According to PET-OMat-S+D3(BJ) (machine-learned potential), Na₂LaLuS₄(010) (space group C2/m) (t_film = 10.1 Å) has a surface energy σ of 1.01 J/m^2. According to SevenNet-l3i5 (machine-learned potential), MgZn₃O₄(112̄0) (space group P3m1) (t_film = 4.8 Å) has a surface energy σ of 1.02 J/m^2. According to r²SCAN, the (010) surface of HfTi3N2 (space group Amm2) (3.5 Å film) has a surface energy σ of 2.37 J/m^2. At the PBE+D3(BJ) level, cuprite cuprous oxide(111) (t_film = 9.8 Å) (remark: doubtful: it includes the strain energy of another functional's geometry) shows a surface energy σ of 1.12 J/m^2.